Relaxed structures from a DFT study of vanadium (V, which isn't a vacancy) on B's site in Al7BN8 (Cm)

They can include metastable forms and reference structures, such as a clean host or a free molecule. Learned potentials proposed many of the starting structures, and made any amorphous part.

A periodic cell (Al42B5N48V, charge -2, net moment 4 μB), relaxed in DD-RSH-CAM:
96
Lattice="9.7657 0 0.0055 4.8829 -9.1373 0.0027 -0.0177 0 -10.5579" pbc="T T T"
Al 4.845 -3.036 -10.553
Al 0.01 -0.001 -10.551
Al 5.021 -0.002 -10.552
Al 5.005 -6.076 -10.537
Al 9.728 -6.103 -10.55
N 12.895 -6.075 -10.531
N 8.012 -3.064 -10.535
Al 9.887 -3.064 -10.535
N 10.427 -7.595 -9.688
Al 12.275 -7.581 -9.666
Al 7.393 -1.558 -9.669
N 5.545 -1.545 -9.691
N 5.459 -7.619 -9.642
Al 7.367 -7.649 -9.645
Al 2.48 -4.593 -9.632
N 10.356 -4.608 -9.62
N 5.473 -4.531 -9.622
Al 7.362 -4.545 -9.629
Al 2.484 -1.49 -9.647
N 10.342 -1.52 -9.64
N 8.117 -7.222 -8.037
N 3.235 -1.918 -8.039
Al 4.883 -7.6 -7.856
Al 9.905 -7.534 -7.906
Al 5.024 -1.607 -7.909
Al 9.767 -1.538 -7.854
N 12.725 -7.483 -7.803
N 3.018 -4.802 -7.779
Al 4.924 -4.579 -7.844
Al 9.807 -4.561 -7.842
N 7.9 -4.337 -7.776
N 7.843 -1.655 -7.806
V 2.62 -0.002 -7.195
N 5.533 -6.09 -6.996
N 10.617 -6.062 -6.983
B 12.214 -6.098 -7.013
Al 7.38 -5.981 -6.987
Al 2.497 -3.159 -6.989
N 5.735 -3.078 -6.987
B 7.331 -3.042 -7.015
N 10.416 -3.048 -6.995
N 0.444 0 -7.015
N 5.429 -0.002 -7.006
Al 7.357 -0.001 -6.97
N 12.764 -6.103 -5.377
N 7.882 -3.035 -5.38
Al 4.887 -6.1 -5.277
Al 9.888 -6.091 -5.252
Al 5.005 -3.049 -5.255
Al 9.77 -3.039 -5.274
Al 0.06 -0.001 -5.251
N 8.007 -6.078 -5.244
N 3.124 -3.061 -5.247
Al 4.898 -0.002 -5.194
N 7.933 -0.001 -5.212
N 3.094 -0.001 -4.967
Al 2.5 -4.555 -4.364
N 5.502 -4.596 -4.355
Al 7.383 -4.584 -4.362
N 10.385 -4.543 -4.353
N 5.477 -7.593 -4.342
Al 7.374 -7.567 -4.306
N 10.405 -7.603 -4.331
Al 12.262 -7.631 -4.337
Al 2.491 -1.572 -4.309
N 5.523 -1.537 -4.334
Al 7.379 -1.508 -4.339
N 10.361 -1.546 -4.34
Al 4.963 -7.624 -2.566
Al 9.832 -7.589 -2.57
Al 4.959 -4.563 -2.58
Al 9.841 -4.576 -2.578
Al 4.949 -1.55 -2.573
Al 9.847 -1.516 -2.563
N 12.813 -7.746 -2.493
N 7.913 -7.424 -2.476
N 7.928 -4.671 -2.53
N 3.045 -4.468 -2.532
N 3.03 -1.715 -2.479
N 7.931 -1.393 -2.496
N 5.719 -0.001 -1.754
N 5.703 -6.084 -1.735
B 7.358 -6.09 -1.698
N 10.431 -6.082 -1.707
Al 12.27 -6.09 -1.69
N 5.549 -3.057 -1.71
N 10.587 -3.056 -1.732
B 2.475 -3.049 -1.701
Al 7.388 -3.049 -1.693
N 0.682 -0.001 -1.718
Al 2.524 -0.001 -1.728
B 7.356 0 -1.719
N 7.849 -6.069 -0.168
N 2.966 -3.069 -0.171
N 7.899 -0.001 -0.135
N 3.175 -0.001 -0.024
